First-principles data

Task: estimate the r2SCAN result for an O atom (bonded to 1 Ga and 3 Zn; 2.90 Å from the defect) at an O vacancy holding one H (charge +1; as H on metal; the missing O was bonded to 1 Ga and 3 Zn; nearest metals Zn at 1.7 Å, Zn at 2.0 Å, Ga at 2.1 Å, Zn at 2.9 Å and Ga at 3.4 Å) in amorphous GaZnO_x (Ga/Zn = 1/1) (remark: not checked against measurements; a learned potential made the glass; without the cell's charged background, about 0.2 eV higher per unit of positive charge; with the core hole its sign may differ).
Answer: initial-state O 1s core-level shift (CLS) from the mean O binding energy in the defect-free film 0.29 eV and initial-state contribution to the O 1s binding energy shift, referenced to the same atom with no defect present 0.08 eV

Task: estimate the r2SCAN result for an In atom (bonded to 6 O; to 5 O without the defect; 2.60 Å from the defect) at interstitial H (charge -1; as a hydroxyl; nearest metals Zn at 2.5 Å, In at 2.6 Å, In at 2.6 Å, Zn at 2.7 Å and In at 2.9 Å) in amorphous InZnO_x (In/Zn = 2/1) (remark: not checked against measurements; a learned potential made the glass; it may ionize in a larger cell; metals trap two of the electrons, and in HSE06 such forms are almost never as stable as charge +1; includes a lasting rearrangement of the glass; without the cell's charged background, about 0.2 eV higher per unit of positive charge; with the core hole its sign may differ).
Answer: initial-state In 1s core-level shift (CLS) from the mean In binding energy in the defect-free film -0.26 eV and initial-state contribution to the In 1s binding energy shift, referenced to the same atom with no defect present -0.29 eV

Q: What does r²SCAN on HSE06 geometries give for La on Hf's site next to Nb on Hf's site in monoclinic HfO2 in P21/c (charge -1, spin 1/2, about C1 symmetry, nucleus: O with 3 Hf at 2.07 to 2.32 Å, 1 Nb at 2.27 Å and 1 O at 2.37 Å, 2.27 Å from the atom with the most spin)?
A: The integrated spin magnetization in the atom's Voronoi volume is 0.029 electrons.

Q: What does ωB97X-D3(BJ) give for gaseous Mo(vtms)(CO)4⁺ (doublet, cation of: tetracarbonyl(vinyltrimethylsilane)molybdenum) (remark: a structure keeps a stray imaginary mode)?
A: The minimum Mo–C distance between central atom and ligand is 2.021 Å, the maximum centre-to-ligand Mo–C distance is 2.544 Å, the smallest ∠(C–Mo–C) is 86 degrees, the widest C–Mo–C angle is 177 degrees, the smallest C-Mo-vtms angle is 90 degrees and the largest C-Mo-vtms angle is 179 degrees.

Task: estimate the r2SCAN result for one impact of a neutral 25 eV H atom on reconstructed variant of F-bearing amorphous Al₂O₃ (normal incidence, aimed 0.1 Å from the highest Al atom, on a line passing 0.84 Å from an F 1.3 Å above the top and 0.10 Å from an Al at the top, slab at 0 K, at the moment of greatest force on the projectile) (remark: not checked against measurements; one trajectory, not a mean; a learned potential made the glass).
Answer: potential energy V (zero for the slab at rest with the projectile far away) 21.27 eV

Q: What does PBEsol ΔSCF on r²SCAN+rVV10 geometries give for a Cl atom (bonded to W) of intact adsorbed WCl5 on bare cubic TaN(100), distorted (coverage 0.65 per nm²) (remark: its lab check passed, but had no case like this; the thin slab distorts; the surface is metastable, as it has a lower form; the slab is probably too thin, so it may be 0.4 eV off)?
A: The BE(Cl 2p3/2) relative to the Fermi edge with single-line experimental calibration is 197.76 eV.

Task: estimate the r²SCAN+rVV10 result for an F atom (bonded to Ge of the surface; 0.1 Å above the adsorbate-free surface's top heavy atom) of reacted ClF3 (split into ClF (on H) and 2 × F (on Ge)) on 2×1-reconstructed Ge(100) slab with both atoms of every dimer singly H-terminated (0.78 nm⁻² coverage) (remark: other products may be lower).
Answer: d(F–Ge_surf) 1.79 Å

Task: estimate the TASK result for H_i near the o-HfO₂(100)/a-SiO₂ interface (at a depth of 6.1 Å inside orthorhombic HfO₂ measured from interface 2, with 1 O bond(s) in the +1 charge state and 2 Hf bond(s) in the -1 charge state) (remark: one site in one model; the H stays a proton, with its electrons on the stack's own atoms; its depth differs with its charge; the same calculation in HSE06 missed its lab check).
Answer: U_eff (q = 0) -3.44 eV

Task: estimate the r2SCAN result for an O atom (bonded to 1 Ga and 2 Zn; to 2 Ga and 2 Zn without the defect; 1.92 Å from the defect) at an O vacancy (charge +2; the missing O was bonded to 1 Ga and 3 Zn; nearest metals Zn at 2.3 Å, Zn at 2.4 Å, Zn at 2.7 Å, Ga at 3.0 Å and Ga at 3.5 Å) in amorphous GaZnO_x (Ga/Zn = 1/2) (remark: such values missed their lab check; a learned potential made the glass).
Answer: ¹⁷O NMR quadrupolar coupling parameter C_Q 4.89 MHz and ηQ 0.69

Task: estimate the r²SCAN on HSE06 geometries result for an Ag dopant on an Al site (Ag_Al) in wurtzite AlN in P6₃mc (charge 0, spin 1, about C1 symmetry, nucleus: Al with 4 N at 1.88 to 1.90 Å, 4.6 Å from the atom with the most spin) (remark: the isotropic part lacks core polarization).
Answer: isotropic hyperfine parameter a for ²⁷Al -8.09 MHz and ²⁷Al dipolar hyperfine coupling b (A∥ = a_iso + 2b) 0.29 MHz

Task: estimate the LAK on r²SCAN+rVV10 geometries result for 2H-MoTe₂:O (P63/mmc, [O] = 2.6×10²⁰ cm⁻³, 1% of Te sites) (layered crystal in bulk form, neutral dopant superlattice, r2SCAN+rVV10 cell parameters of the undoped host, SOC excluded) (remark: not checked against measurements).
Answer: energy of the conduction valley at K relative to the band edge in the undoped host 0.171 eV, change on doping in the energy of the conduction valley at K relative to the band edge -0.048 eV, depth of the K valence valley below the VBM, undoped host 0.025 eV and doping-induced change in the energy separation between the valence band maximum and the valence valley at K 0.046 eV

Task: estimate the optB88-vdW//rev-vdW-DF2 result for the elementary step HCOOH* → HCOO* + H* on Rh(211) precovered with 1.7 cyclopentadienyl groups per nm² (slab area 1.78 × 10⁻¹⁴ cm² per cell) (remark: not checked against measurements; the search may have missed a lower arrangement of the layer).
Answer: ΔrE for separately adsorbed species -0.94 eV

Q: What does LAK on r²SCAN geometries give for InSb (space group F-43m) doped with 4.5×10²⁰ cm⁻³ Ge occupying 3.12% of the Sb sublattice (ordered doping with neutral centers, lattice parameters constrained to undoped r2SCAN+rVV10 values, excluding spin-orbit coupling) (remark: not checked against measurements)?
A: The energy of the VBM above the Fermi level for the undoped host at the same hole concentration, assuming rigid bands is 0.198 eV and the N(EF) of the undoped host with rigid bands at the same hole concentration is 3.6e+21 per eV per cm³.

Q: What does r2SCAN give for tetragonal Al₃Zr (101) in I4/mmm (D023 structure, 15.6 Å slab, relaxed in the 1×1 cell, cut between atomic planes 0.49 Å apart, with Al outermost on both sides, on one of the slab's two faces, for the Zr atom 1.75 Å below the outermost atom)?
A: The atomic displacement along the outward surface normal from the bulk-truncated position is 0.05 Å, the in-plane displacement from the bulk position is 0.04 Å, the q_Bader is 0.95 e and the shortest Zr-Al interatomic distance is 2.837 Å.

Task: estimate the r²SCAN+rVV10 result for the ligand transfer F* + Al(C2H5)3 → C2H5* + AlF(C2H5)2, which hands C2H5 to a top Si atom (originally bonded to 3 O and 1 F) on (101) surface of α-cristobalite SiO₂ with 4.9 F/nm² (periodic surface cell, 1.63 nm² in area).
Answer: bond length of the newly formed C–Si bond in the product state 1.83 Å

Q: What does r2SCAN give for an O atom (bonded to 2 In and 2 Zn at 1.97 to 2.20 Å) in amorphous InZnO_x (In/Zn = 1/1) (sample 7, generated by quenching, no defect introduced) (remark: such values missed their lab check; a learned potential made the glass)?
A: The ¹⁷O NMR quadrupolar coupling parameter C_Q is -2.13 MHz and the ηQ is 0.72.

Task: estimate the r²SCAN on PBEsol geometries result for platinum atoms randomly occupying nickel lattice sites in cubic AlNi in Pm3̄m (c = 25.0/100 per lattice site, or 50% relative to Ni sites only).
Answer: approximate relative contribution of nickel to the PDOS at EF 53 %, approximate relative contribution of aluminum to the PDOS at EF 10 % and approximate relative contribution of platinum to the PDOS at EF 38 %

Q: What does HSE06 give for Au on Si's site next to interstitial Mn in diamond cubic Si in Fd-3m (charge -1, spin 5/2, about C3v symmetry, nucleus: Si with 4 Si at 2.36 to 2.44 Å and 1 Mn at 2.73 Å, 2.73 Å from the atom with the most spin, mean of 3 alike) (remark: sensitive to the k-mesh; the isotropic part lacks core polarization)?
A: The ²⁹Si HFC Axx (principal value of smallest magnitude) is -1.75 MHz, the ²⁹Si hyperfine parameter A2 (principal values ordered by magnitude) is -2.00 MHz and the ²⁹Si A-tensor eigenvalue of greatest magnitude is -4.97 MHz.

Q: What does HSE06 on r²SCAN geometries give for an O atom (bonded to 2 In, 1 Ga and 1 Zn at 1.89 to 2.25 Å) in amorphous In-Ga-Zn-O (In:Ga:Zn = 2:1:3) (sample 4, generated by quenching, no defect introduced) (remark: such values missed their lab check; a learned potential made the glass)?
A: The ¹⁷O NMR quadrupolar coupling parameter C_Q is -4.24 MHz.

Q: What does RPBE//r²SCAN+rVV10 give for the etch step *TiF + *O + HF(g) + H2O(g) → *TiF-F + *O-H + H2O(g), where F is shared with Ti (HF splitting its H-F bond over TiF and O, with H2O as the proton's relay) on fluorinated anatase TiO2(101), with 5.2 terminal F and 5.2 bridging F per nm² (at a site with one Ti that starts bonded to O at 1.86, O at 1.93, O at 1.93, O at 1.96, O at 2.00 and F at 1.98 Å, 1.16 nm² cell) (remark: not checked against measurements; the product is barely a minimum)?
A: The energy change on forming the adsorbed products from the separated reactants is 1.03 eV and the desorption energy of the gas-phase product is 0.26 eV.

Q: What does r2SCAN give for an O vacancy near the interface of SiO₂ on the polar faces of 4H-SiC (1.2 Å into the amorphous SiO2 from interface 2, the C face, (000-1), of 4H-SiC against SiO2, total charge 0, reaction: among the atoms of Si-Si + H2, a step that breaks H-H and forms Si-H and Si-H) (remark: one path at one site in one model; not checked against measurements)?
A: The initial-state energy on the reaction path, measured from the bare neutral site and isolated H₂ is -0.02 eV and the final-state energy relative to the isolated neutral site and gas-phase H₂ is -2.04 eV.

Task: estimate the r²SCAN with HSE06 band edges result for a K dopant on a Ga site (K_Ga) in cubic ordered Ga₀.₇₅Al₀.₂₅P in P4̄3m (ordered compound, μi set to the pure elements) (remark: not converged with the cell's size; not checked against measurements).
Answer: formation energy with the Fermi level at midgap 4.00 eV and favoured charge state with the Fermi energy at the middle of the band gap -1 e

Q: What does r²SCAN ΔSCF give for an In atom (with a share of the trapped electrons; neighbours O at 2.08, 2.15 and 2.16 Å; nearest metal In at 2.83 Å; 4.87 Å from the defect) at interstitial H (charge -1; as a hydroxyl; nearest metals Zn at 2.4 Å, In at 2.7 Å, In at 2.8 Å, In at 2.8 Å and Ga at 3.4 Å) in amorphous In-Ga-Zn oxide (In:Ga:Zn = 4:2:3) (remark: not checked against measurements; a learned potential made the glass; it may ionize in a larger cell; metals trap two of the electrons, and in HSE06 such forms are almost never as stable as charge +1; includes a lasting rearrangement of the glass; without the cell's charged background, about 0.2 eV higher per unit of positive charge)?
A: The XPS chemical shift ΔEb of the In 3d level relative to its mean in the defect-free film is -0.46 eV.

Task: estimate the r²SCAN+rVV10 result for a surface O atom (bonded to 2 Zr, and to Mg of the adsorbate; level with the adsorbate-free surface's top heavy atom) beside intact adsorbed MgCp2 on bare monoclinic ZrO2(-111) (coverage 0.75 per nm²) (remark: partly dissociated, with a bond stretched by over 18%).
Answer: shortest O–Zr bond length 2.06 Å, max. O-Zr bond distance 2.08 Å and O–Mg bond length to the adsorbate 1.92 Å

Q: What does r²SCAN on r²SCAN+rVV10 geometries give for an O atom (in C2H3O2; bonded to C, and to Ga of the surface; one of 2 alike) of the adsorbed product of the step OH* + AcOH → OAc* + H2O on (010) β-Ga₂O₃ hydroxylated to 5.8 bridging and 5.8 terminal OH/nm² (0.73 nm⁻² coverage) (remark: the product may have lower forms)?
A: The ground-state Bader charge of O is -1.22 e, the Bader charge of O with the core hole (hole charge included) is -0.71 e, the increase in the adsorbate's Bader electron population with the core hole (an overestimate of the charge transfer) is 0.18 and the max–min spread in initial-state O 1s chemical shifts among like atoms is 0.10 eV.

Q: What does ωB97X-D3(BJ) give for the reactant complex of the gas-phase reaction Ru(cyclo[CHCHCHCHN])(EtCp) + Si(OH)3(Si(OH)3) → Ru(cyclo[CHCHCHCHN])(Si(OH)3) + Si(OH)3(cyclo[C(CH2CH3)CHCHCHCH]) (singlet; second reactant: a molecular model of an oxygen vacancy, which is an Si-Si bond; surface modeled: silica)?
A: The scissile Ru–C bond distance is 2.15 Å, the Ru-C MBO (bond broken on reaction) is 2.55, the internuclear distance R(Si-Si) of the bond that undergoes scission is 2.33 Å, the Mayer bond order of the silicon–silicon bond that breaks during the reaction is 0.88, the Ru-Si bond distance (bond that forms during the reaction) is 4.58 Å and the Mayer bond order for the ruthenium–silicon bond established in the course of the reaction is 0.00.

Q: What does r2SCAN give for bcc Mo Σ5 (210)[001] symmetrical tilt grain boundary with La impurity (one solute per 0.89 nm² of boundary area) (remark: not checked against measurements)?
A: The solute energy at the fracture surface, left in place after cleavage, relative to substitutional solution in bulk Mo (negative = segregates) is -4.05 eV.

Q: What does PBEsol give for the band of the antisymmetric deformation of CH3 bonded to N (mixed with the umbrella of CH3 bonded to N; 4 modes per cell) at the reacting site after the step SiMe3(NMe2) → SiMe3* + NMe2* on clean hexagonal La₂O₃(0001) (computational cell 1.2 nm² in area) (remark: not checked against measurements; the product may have lower forms; rough, from few k-points)?
A: The in-plane IR intensity per cell (x + y) is 15 km/mol.

Task: estimate the HSE06-D3(BJ)//r²SCAN+rVV10 result for the etch step HBr(g) → Br (on 2 Zn) + H (on 1 O), with the surface's O-Zn formed, and F-Zn and O-Zn parted (HBr splitting its H-Br bond, starting over Zn and O) on fluorinated wurtzite ZnO (101̄0) surface carrying 11.9 F atoms per nm² (simulation box with 1.34 nm² in-plane area) (remark: not checked against measurements; other bonds change too; the surface is metastable, as it has a lower form).
Answer: energy of the same dissociation from the separated reactants to its lowest product found, which may be bonded otherwise than in the equation -1.58 eV

Q: What does LAK on r²SCAN geometries give for cubic BN (F-43m) with S/(S+N) = 1.56% (1.3×10²¹ cm⁻³) (periodically repeated neutral dopants, lattice constants fixed at the undoped r2SCAN values, no SOC) (remark: not checked against measurements)?
A: The relative band velocity at EF (doped/undoped, with the dopant-array band-folding correction) is 0.96, the unfolded spectral weight at the Fermi level is 96 %, the projection of the band onto S atoms at the Fermi surface is 6.2 % and the fraction of the band on the replaced host atom prior to doping, at the Fermi surface is 0.6 %.

Q: What does HISS give for a pair made of a Li dopant on a Ga site and a F interstitial defect (Li_Ga–Fᵢ) in wurtzite GaN in P6₃mc (M_tot = 1 μ_B at q = 0, M_tot = 0 μ_B at q = -1) (remark: the same atoms are lower as another defect; such values missed their lab check)?
A: The relaxation energy in charge state 0, from the equilibrium geometry of charge state -1 is 0.86 eV, the SHR in charge state 0, from the geometry of charge state -1 is 22, the effective vibrational energy ħΩ of the charge 0 state along the 0/-1 configuration coordinate is 35 meV, the relaxation energy in charge state -1, from the equilibrium geometry of charge state 0 is 0.91 eV, the SHR in charge state -1, from the geometry of charge state 0 is 21 and the effective vibrational energy ħΩ of the charge -1 state along the 0/-1 configuration coordinate is 39 meV.

Q: What does HSE06 give for a pair made of a Na dopant on a Cu site and a Cu vacancy (Na_Cu–V_Cu) in cubic Cu₂O in Pn3̄m (lowest-energy structure taken separately for each charge) (remark: not checked against measurements)?
A: The ΔE^f (q = -1, EF = Ev, hydrostatic, ΔV/V0 = -1.5%) is -74 meV, the ΔE^f (q = -1, EF = Ev, hydrostatic, ΔV/V0 = +1.5%) is 43 meV, the E_f(ε) − E_f(0) for charge state q = -1 with EF at the VBM, biaxial strain ε = -2% in the (001) plane, most favorable orientation is -170 meV, the E_f(ε) − E_f(0) for charge state q = -1 with EF at the VBM, biaxial strain ε = +2% in the (001) plane, most favorable orientation is -119 meV, the change in defect formation energy at -1% strain under uniaxial stress along [110] for charge state -1, most favorable orientation, Fermi level at the VBM is -68 meV and the change in defect formation energy at +1% strain under uniaxial stress along [110] for charge state -1, most favorable orientation, Fermi level at the VBM is -26 meV.